AlSiTe (space group R3̄m) was studied in r2SCAN, where its lightest principal electron mass equals 0.58 m0, its m*e along the heaviest axis equals 1.18 m0, its CB to CB+1 separation ΔE at the CBM k-point equals 0.12 eV, its minimum energy separation to the next conduction band for states near the CBM equals 0.01 eV, its energy separation between the CBM and the opposite-spin conduction band edge equals 0.00 eV and its lowest hole effective mass in any crystal direction equals 0.19 m0. Zn₃BeSe₄ (space group I4̄2m) was studied in r2SCAN, where its lightest principal electron mass equals 0.17 m0, its m*e along the heaviest axis equals 0.18 m0, its CB to CB+1 separation ΔE at the CBM k-point equals 0.80 eV, its minimum energy separation to the next conduction band for states near the CBM equals 0.73 eV, its energy separation between the CBM and the opposite-spin conduction band edge equals 0.00 eV and its lowest hole effective mass in any crystal direction equals 0.64 m0. ScGaO₃ (space group C2/m) was studied in r2SCAN, where its lightest principal electron mass equals 0.42 m0, its m*e along the heaviest axis equals 0.62 m0, its CB to CB+1 separation ΔE at the CBM k-point equals 0.55 eV, its minimum energy separation to the next conduction band for states near the CBM equals 0.47 eV, its energy separation between the CBM and the opposite-spin conduction band edge equals 0.00 eV and its lowest hole effective mass in any crystal direction equals 1.44 m0. InAl₂As₃ (space group Cc) was studied in r2SCAN, where its lightest principal electron mass equals 0.12 m0, its m*e along the heaviest axis equals 0.13 m0, its CB to CB+1 separation ΔE at the CBM k-point equals 0.33 eV, its minimum energy separation to the next conduction band for states near the CBM equals 0.26 eV, its energy separation between the CBM and the opposite-spin conduction band edge equals 0.00 eV and its lowest hole effective mass in any crystal direction equals 0.38 m0. Sc₂MoO₆ (space group P321) was studied in r2SCAN+U, where its lightest principal electron mass equals 1.52 m0, its m*e along the heaviest axis equals 2.56 m0, its CB to CB+1 separation ΔE at the CBM k-point equals 0.48 eV, its minimum energy separation to the next conduction band for states near the CBM equals 0.28 eV, its energy separation between the CBM and the opposite-spin conduction band edge equals 0.00 eV and its lowest hole effective mass in any crystal direction equals 3.57 m0. Mg₂GaSbN₄ (space group Pmn2₁) was studied in a calculation of effective masses (r2SCAN on HSE06's structure, without spin-orbit coupling), where its lightest principal electron mass equals 0.18 m0, its m*e along the heaviest axis equals 0.23 m0, its conduction-band density of states effective mass equals 0.20 m0, its CB to CB+1 separation ΔE at the CBM k-point equals 2.00 eV, its minimum energy separation to the next conduction band for states near the CBM equals 1.87 eV and its energy separation between the CBM and the opposite-spin conduction band edge equals 0.00 eV. Within r2SCAN, delafossite CuGaO2 (space group R-3m) is found to have a lightest principal electron mass of 0.40 m0, a m*e along the heaviest axis of 0.58 m0, a CB to CB+1 separation ΔE at the CBM k-point of 4.19 eV, a minimum energy separation to the next conduction band for states near the CBM of 3.98 eV, an energy separation between the CBM and the opposite-spin conduction band edge of 0.00 eV and a lowest hole effective mass in any crystal direction of 1.59 m0. Within r2SCAN+rVV10, Mg₃ZnSe₄ (space group P4̄3m) is found to have a lightest principal electron mass of 0.20 m0, a m*e along the heaviest axis of 0.20 m0, a CB to CB+1 separation ΔE at the CBM k-point of 0.87 eV, a minimum energy separation to the next conduction band for states near the CBM of 0.82 eV, an energy separation between the CBM and the opposite-spin conduction band edge of 0.00 eV and a lowest hole effective mass in any crystal direction of 1.13 m0. Within r2SCAN, Ti(CO₃)₂ (space group P2₁/c) is found to have a lightest principal electron mass of 0.85 m0, a m*e along the heaviest axis of 1.62 m0, a conduction-band density of states effective mass of 1.00 m0, a CB to CB+1 separation ΔE at the CBM k-point of 0.75 eV, a minimum energy separation to the next conduction band for states near the CBM of 0.66 eV and an energy separation between the CBM and the opposite-spin conduction band edge of 0.00 eV. When ZnO (P63mc) is measured, the electron mass is 0.24 m_e (wurtzite) and the hole mass is 0.59 m_e (wurtzite, single value). Within r2SCAN, wurtzite ZnO (space group P63mc) is found to have a lightest principal electron mass of 0.20 m0, a m*e along the heaviest axis of 0.21 m0, a CB to CB+1 separation ΔE at the CBM k-point of 4.65 eV, a minimum energy separation to the next conduction band for states near the CBM of 4.51 eV, an energy separation between the CBM and the opposite-spin conduction band edge of 0.00 eV and a lowest hole effective mass in any crystal direction of 1.63 m0. Within r2SCAN, kyanite (Al₂SiO₅) is found to have a lightest principal electron mass of 0.42 m0, a m*e along the heaviest axis of 0.43 m0, a CB to CB+1 separation ΔE at the CBM k-point of 1.81 eV, a minimum energy separation to the next conduction band for states near the CBM of 1.72 eV, an energy separation between the CBM and the opposite-spin conduction band edge of 0.00 eV and a lowest hole effective mass in any crystal direction of 1.73 m0. SrZnO₂ (space group Pnma) was studied in r2SCAN+rVV10, where its lightest principal electron mass equals 0.31 m0, its m*e along the heaviest axis equals 0.39 m0, its CB to CB+1 separation ΔE at the CBM k-point equals 1.66 eV, its minimum energy separation to the next conduction band for states near the CBM equals 1.26 eV, its energy separation between the CBM and the opposite-spin conduction band edge equals 0.00 eV and its lowest hole effective mass in any crystal direction equals 0.85 m0. Within r2SCAN, HfTiO4 (space group P-1) is found to have a lightest principal electron mass of 4.86 m0, a m*e along the heaviest axis of 11.37 m0, a conduction-band density of states effective mass of 9.93 m0, a CB to CB+1 separation ΔE at the CBM k-point of 0.46 eV, a minimum energy separation to the next conduction band for states near the CBM of 0.01 eV and an energy separation between the CBM and the opposite-spin conduction band edge of 0.00 eV. Within a calculation of effective masses (r2SCAN on HSE06's structure, without spin-orbit coupling), alpha-Mg₂GeO₄ is found to have a lightest principal electron mass of 0.37 m0, a m*e along the heaviest axis of 0.44 m0, a conduction-band density of states effective mass of 0.40 m0, a CB to CB+1 separation ΔE at the CBM k-point of 1.82 eV, a minimum energy separation to the next conduction band for states near the CBM of 1.40 eV and an energy separation between the CBM and the opposite-spin conduction band edge of 0.00 eV. Within a calculation of effective masses (r2SCAN on HSE06's structure, without spin-orbit coupling), zinc-blende BeSe is found to have a lightest principal electron mass of 0.35 m0, a m*e along the heaviest axis of 0.35 m0, a conduction-band density of states effective mass of 0.82 m0, a CB to CB+1 separation ΔE at the CBM k-point of 1.56 eV, a minimum energy separation to the next conduction band for states near the CBM of 1.55 eV and an energy separation between the CBM and the opposite-spin conduction band edge of 0.00 eV. Within a calculation of effective masses (r2SCAN on HSE06's structure, without spin-orbit coupling), pyrochlore Er₂Ge₂O₇ is found to have a lightest principal electron mass of 0.35 m0, a m*e along the heaviest axis of 0.35 m0, a conduction-band density of states effective mass of 0.34 m0, a CB to CB+1 separation ΔE at the CBM k-point of 1.54 eV, a minimum energy separation to the next conduction band for states near the CBM of 1.42 eV and an energy separation between the CBM and the opposite-spin conduction band edge of 0.00 eV. Within a calculation of effective masses (r2SCAN on HSE06's structure, without spin-orbit coupling), TiGeO4 (space group Cmmm) is found to have a lightest principal electron mass of 0.49 m0, a m*e along the heaviest axis of 0.98 m0, a conduction-band density of states effective mass of 0.69 m0, a CB to CB+1 separation ΔE at the CBM k-point of 1.54 eV, a minimum energy separation to the next conduction band for states near the CBM of 1.39 eV and an energy separation between the CBM and the opposite-spin conduction band edge of 0.00 eV. Mg₇SiN₆ (space group Ibam) was studied in r2SCAN, where its lightest principal electron mass equals 0.26 m0, its m*e along the heaviest axis equals 0.30 m0, its CB to CB+1 separation ΔE at the CBM k-point equals 1.83 eV, its minimum energy separation to the next conduction band for states near the CBM equals 1.69 eV, its energy separation between the CBM and the opposite-spin conduction band edge equals 0.00 eV and its lowest hole effective mass in any crystal direction equals 0.96 m0. half-Heusler ScPtSb (space group F-43m) was studied in r2SCAN, where its lightest principal electron mass equals 1.08 m0, its m*e along the heaviest axis equals 1.08 m0, its CB to CB+1 separation ΔE at the CBM k-point equals 0.77 eV, its minimum energy separation to the next conduction band for states near the CBM equals 0.77 eV, its energy separation between the CBM and the opposite-spin conduction band edge equals 0.00 eV and its lowest hole effective mass in any crystal direction equals 0.35 m0. Within r2SCAN, Al₄C₂SeS (space group I4̄) is found to have a lightest principal electron mass of 0.28 m0, a m*e along the heaviest axis of 0.51 m0, a CB to CB+1 separation ΔE at the CBM k-point of 1.81 eV, a minimum energy separation to the next conduction band for states near the CBM of 1.75 eV, an energy separation between the CBM and the opposite-spin conduction band edge of 0.00 eV and a lowest hole effective mass in any crystal direction of 0.74 m0. Within r2SCAN, wurtz-stannite Cu₂MgSiS₄ is found to have a lightest principal electron mass of 0.26 m0, a m*e along the heaviest axis of 0.36 m0, a CB to CB+1 separation ΔE at the CBM k-point of 0.52 eV, a minimum energy separation to the next conduction band for states near the CBM of 0.38 eV, an energy separation between the CBM and the opposite-spin conduction band edge of 0.00 eV and a lowest hole effective mass in any crystal direction of 0.62 m0. Within r2SCAN+rVV10, chalcopyrite AgAlTe₂ is found to have a lightest principal electron mass of 0.14 m0, a m*e along the heaviest axis of 0.15 m0, a CB to CB+1 separation ΔE at the CBM k-point of 0.49 eV, a minimum energy separation to the next conduction band for states near the CBM of 0.42 eV, an energy separation between the CBM and the opposite-spin conduction band edge of 0.00 eV and a lowest hole effective mass in any crystal direction of 0.41 m0. Within r2SCAN, Cu4CdZnSi2S8 (space group P-42m) is found to have a lightest principal electron mass of 0.23 m0, a m*e along the heaviest axis of 0.30 m0, a CB to CB+1 separation ΔE at the CBM k-point of 0.74 eV, a minimum energy separation to the next conduction band for states near the CBM of 0.66 eV, an energy separation between the CBM and the opposite-spin conduction band edge of 0.00 eV and a lowest hole effective mass in any crystal direction of 1.08 m0. Within a calculation of effective masses (r2SCAN on HSE06's structure, without spin-orbit coupling), BeGeP2 (space group I-42d) is found to have a lightest principal electron mass of 0.34 m0, a m*e along the heaviest axis of 0.65 m0, a conduction-band density of states effective mass of 0.61 m0, a CB to CB+1 separation ΔE at the CBM k-point of 0.16 eV, a minimum energy separation to the next conduction band for states near the CBM of 0.00 eV and an energy separation between the CBM and the opposite-spin conduction band edge of 0.00 eV. Li₅TaO₅ (space group C2/m) was studied in r2SCAN, where its lightest principal electron mass equals 0.56 m0, its m*e along the heaviest axis equals 6.18 m0, its CB to CB+1 separation ΔE at the CBM k-point equals 0.34 eV, its minimum energy separation to the next conduction band for states near the CBM equals 0.04 eV, its energy separation between the CBM and the opposite-spin conduction band edge equals 0.00 eV and its lowest hole effective mass in any crystal direction equals 1.40 m0. Within r2SCAN+U, Co₇SnB₁₆O₃₂ (space group C2) is found to have a lightest principal electron mass of 16.09 m0, a CB to CB+1 separation ΔE at the CBM k-point of 0.16 eV, a minimum energy separation to the next conduction band for states near the CBM of 0.08 eV, an energy separation between the CBM and the opposite-spin conduction band edge of 0.24 eV, a lowest hole effective mass in any crystal direction of 3.97 m0 and a hole effective mass in the heaviest direction of 33.34 m0. Within r2SCAN+rVV10, K₂Nb₃F₉ (space group C2/m) (remark: or more) is found to have a lightest principal electron mass of 50.00 m0, a m*e along the heaviest axis of 50 m0, a lowest hole effective mass in any crystal direction of 50.00 m0 and a hole effective mass in the heaviest direction of 50 m0. alpha-AlAsO₄ was studied in r2SCAN, where its lightest principal electron mass equals 0.49 m0, its m*e along the heaviest axis equals 0.52 m0, its CB to CB+1 separation ΔE at the CBM k-point equals 1.67 eV, its minimum energy separation to the next conduction band for states near the CBM equals 1.13 eV, its energy separation between the CBM and the opposite-spin conduction band edge equals 0.00 eV and its lowest hole effective mass in any crystal direction equals 4.69 m0.